First-principles data

With r2SCAN, we obtain for Fe2GeMnSi in #6 a calculated density of 6.675 g/cm³, a mean NN distance of 2.410 Å, a lattice constant a of 6.583 Å, a b-axis length of 3.950 Å, a c of 10.23 Å and an interaxial angle β in the conventional cell of 90.09 °.
Calculations on the hafnium zirconium molybdenum telluride HfZr2MoTe8 in #12 with r2SCAN+rVV10 yield a calculated density of 7.002 g/cm³, a mean NN distance of 2.844 Å, a lattice constant a of 27.81 Å, a b-axis length of 3.866 Å, a c of 6.720 Å and an interaxial angle β in the conventional cell of 104.0 °.